compound & space group & case & functional & remark & result & experimental value \\
\hline
LuTaO4 & I-4m2 & - & PBEsol & - & hole mass (harmonic mean over directions) 2.829 m_e; shear modulus (Hill average) 44.99 GPa; Young's modulus (Hill average) 124.6 GPa; elastic constant C11 378.6 GPa; elastic constant C12 98.34 GPa & - \\
10H-ZnS & - & under biaxial strain of +1.6% in the (0001) plane & PBE & - & hole mass (harmonic mean over directions) 0.375 m_e; energy relative to the unstrained cell 4.219 meV/atom; mean in-plane stress, positive in tension 2.211 GPa & unstrained ZnS (phase not stated): hole mass 0.57 m_e (average weighted mass) \\
GaB$_{2}$N$_{2}$P & Amm2, no. 38 & - & r2SCAN+rVV10 & doubtful & hole mass (harmonic mean over directions) 0.721 m_e & - \\
TaNbO$_{5}$ & P2/m, no. 10 & shear strain of +1.12% between the [010] and [100] directions & PBEsol & doubtful & hole mass (harmonic mean over directions) 2.050 m_e & - \\
InGa$_{2}$AlP$_{4}$ & Pm, no. 6 & +1% strain applied along the [001] axis & PBE & - & hole mass (harmonic mean over directions) 0.262 m_e; energy relative to the unstrained cell 0.721 meV/atom; uniaxial stress, positive in tension 1.156 GPa & - \\
BaCaYTaO$_{6}$ & F-43m, no. 216 & - & PBEsol & doubtful & hole mass (harmonic mean over directions) 1.366 m_e & - \\
HfZrO$_{4}$ & Pmmn, no. 59 & - & PBE & doubtful & hole mass (harmonic mean over directions) 1.278 m_e & - \\
SnGeSeTe & Pmn2$_{1}$, no. 31 & -0.75% strain applied along the [100] axis & GLLB-SC & - & hole mass (harmonic mean over directions) 0.209 m_e & - \\
YInAlGaO$_{6}$ & R3, no. 146 & - & r2SCAN & - & hole mass (harmonic mean over directions) 2.142 m_e & - \\
CdZnGa$_{4}$O$_{8}$ & C2/m, no. 12 & under biaxial strain of +0.5% in the (001) plane & PBE+D3(BJ) & doubtful & hole mass (harmonic mean over directions) 1.649 m_e & - \\
SnSi$_{5}$C$_{6}$ & R3, no. 146 & under biaxial strain of +1.6% in the (0001) plane & GFN1-xTB (tight binding) & - & hole mass (harmonic mean over directions) 0.931 m_e; energy relative to the unstrained cell 8.246 meV/atom; mean in-plane stress, positive in tension 6.948 GPa & - \\
Sr$_{2}$BiTaO$_{6}$ & Pmm2, no. 25 & - & rev-vdW-DF2 & doubtful & hole mass (harmonic mean over directions) 1.166 m_e & - \\
wurtzite CdS & - & shear strain of +4.5% between the [11-20] and [0001] directions & PBE+D3(BJ) & - & hole mass (harmonic mean over directions) 0.330 m_e; energy relative to the unstrained cell 2.175 meV/atom; shear stress 0.605 GPa & unstrained CdS (P63mc): hole mass 0.8 m_e (300 K) \\
Y6ScInN8 & C2/m & +2% biaxial strain in the (001) plane & PBEsol & - & hole mass (harmonic mean over directions) 0.518 m_e; energy relative to the unstrained cell 12.05 meV/atom; mean in-plane stress, positive in tension 6.962 GPa & - \\
CuInW$_{2}$O$_{8}$ & P2, no. 3 & - & PBEsol & doubtful & hole mass (harmonic mean over directions) 2.837 m_e & - \\
SnGe$_{3}$Se$_{2}$S$_{2}$ & Pm, no. 6 & - & PW91 & - & hole mass (harmonic mean over directions) 0.387 m_e & - \\
Ca2ZrSnO6 & P4/mmm & - & vdW-DF-cx & doubtful & hole mass (harmonic mean over directions) 1.186 m_e & - \\
6H-SiC & P6$_{3}$mc, no. 186 & under biaxial strain of +1.5% in the (0001) plane & GLLB-SC & - & hole mass (harmonic mean over directions) 0.613 m_e & unstrained SiC (6H, P63mc): hole mass 1 m_e \\
Cu$_{2}$InAlO$_{4}$ & P-3m1, no. 164 & - & vdW-DF-C09 & doubtful & hole mass (harmonic mean over directions) 3.517 m_e & - \\
spinel ZnSc$_{2}$O$_{4}$ & - & - & revPBE & - & hole mass (harmonic mean over directions) 0.965 m_e & - \\
PtZrTiS$_{6}$ & - & free-standing 2D crystal, under an in-plane biaxial strain of +1.5% & GFN1-xTB (tight binding) & - & hole mass (harmonic mean over directions) 0.723 m_e; energy relative to the unstrained cell 3.236 meV/atom; mean in-plane stress, positive in tension 0.928 N/m & - \\
CaSrSn2O6 & P4/mmm & - & LAK & doubtful & hole mass (harmonic mean over directions) 1.070 m_e & - \\
Ga2TeSe & P63mc & - & r2SCAN+D3(BJ) & - & hole mass (harmonic mean over directions) 0.278 m_e; shear modulus (Hill average) 19.15 GPa; Young's modulus (Hill average) 47.16 GPa; elastic constant C11 91.05 GPa; elastic constant C12 22.49 GPa & - \\
Li3LaPAs & P3m1 & - & PBE & - & hole mass (harmonic mean over directions) 0.464 m_e; shear modulus (Hill average) 41.54 GPa; Young's modulus (Hill average) 99.27 GPa; elastic constant C11 117.1 GPa; elastic constant C12 22.42 GPa & - \\